crystal, space group, case, theory, result
Cu₂LiSbS₄, I-42m, "gap: HSE06, wavelength: 589, thickness: 500", r²SCAN with independent particles and HSE06's gap, polarization anisotropy of the absorption onset 0.07 eV; abs. coeff. (589 nm) 22.15 per μm; photovoltaic efficiency limit for an absorber thickness of 500 nm 32.3 %; IPA optical dielectric constant 8.36
SrAl2SiO3N2, P212121, (012) surface, r2SCAN, γ_surf 1.73 J/m²
Lu₂Te₄O₁₁, C2/c, -, HSE06, HSE06 electron DOS mass 6.00 m₀; electron complexity factor (HSE06) 3.1; minimum eigenvalue of the electron effective mass tensor at the HSE06 level 2.05 m₀; effective mass m* of electrons along the axis of largest mass from the HSE06 hybrid functional 5.00 m₀; smallest HSE06 direct gap between the first and second conduction bands near the band edge 0.02 eV; assured HSE06 conduction-band complexity factor 3.1
Bi₈AuPd₈Y₇, F-43m, -, r2SCAN, magnetization M 0.00 μ_B/atom
La₂N, R-3m, -, optB86b-vdW, V/N 25.6 A^3/atom
NaRbSe₂O₇, P-1, -, DD-r²SCANH with spin-orbit coupling, calculated energy gap 8.02 eV
GaCdAgTe₃, I-42d, -, r2SCAN, crystallographic density Dx 5.79 g cm⁻³; energy relative to competing phases 10 meV/atom; cohesion energy 2.67 eV/atom
antifluorite Rb2O, Fm-3m, (111) surface, r2SCAN, γ_surf 0.20 J/m²
CuNiSc, Cmcm, -, r2SCAN, crystallographic density Dx 6.38 g cm⁻³; energy relative to competing phases 14 meV/atom; cohesion energy 4.54 eV/atom; DOS at the Fermi level 0.67 per eV per atom
In₂AgLi₂, R-3m, (01-18) face, r2SCAN, γ_surf 0.57 J/m²
Nb₅Ba₂O₉, P4/mmm, (001) face, PBEsol, γ_surf 1.06 J/m²
Nb₈Gd₇LaO₃₂, C2, -, r2SCAN, V/N 12.8 A^3/atom